Calculated properties

| compound | method | remark | energy relative to an adatom on the pristine sheet (at the transition state for passing through) [eV] |
|---|---|---|---|
| one Re atom on free-standing graphene with a single C vacancy whose 3 rim atoms are replaced by N | RPBE on r²SCAN+rVV10 geometries | the same calculation in r2SCAN+rVV10 missed its lab check | -2.05 |